First-principles data

Within PBEsol, W2N (#194) is found to have a density of states within about 0.2 eV of the Fermi energy of 0.622 states/eV per atom.
Within HISS, TaTi3C4 (#65) is found to have a calculated bandgap of 0.0 eV.
Within PBEsol+DMFT, Co2PtAl3 (#123) is found to have a max. long-lived d moment (PM state) of 0.119 μ_B, a maximum equal-time d-shell moment of 1.317 μ_B and a m*/m_band of 1.264.
Cs2LiRhCl6 (#164) was studied in vdW-DF3-opt2 (remark: without LO-TO splitting), where its top zone-centre optical mode equals 349 cm^-1.
RbZn4P2Bi (#166) was studied in r2SCAN, where its enthalpy of formation equals -0.2 eV per atom.
ZnSiN2 (I-42d) (-1.2% biaxial strain in the (001) plane) was studied in PBEsol (remark: without LO-TO splitting), where its top zone-centre optical mode equals 894 cm^-1.
FeNi4 (#71) (+1.5% biaxial strain in the (100) plane) was studied in HSE06, where its cell volume per atom equals 12 Å³ per atom.
Within r2SCAN, ScHfRuPt (#216) (on the lattice of ScHfRuCo) is found to have a density of states within about 0.2 eV of the Fermi energy of 0.651 states/eV per atom, a mean Fermi velocity ⟨v_F⟩ of 4.949 10⁵ m/s, an orientationally averaged unscreened plasma frequency of 5.611 eV and an orientationally averaged ρλ figure of merit of 9.482 10⁻¹⁶ Ω m².